| Formula | Case | Theory | Remark | Hirshfeld magnetic moment of Ru [μB] | Total magnetic moment [μB] |
|---|---|---|---|---|---|
| single Ru atom on Se-deficient freestanding monolayer 1T-PtSe2, one Se atom removed from the top surface | as adsorbed, bottom-side approach | r2SCAN+rVV10 | the spin state depends on the k-mesh | 2.46 | 4 |
| one Ru atom on free-standing monolayer 1H-WS2 with two neighbouring empty S columns | at the transition state for passing through | r2SCAN+rVV10 | the spin state depends on the k-mesh | 0.52 | 0 |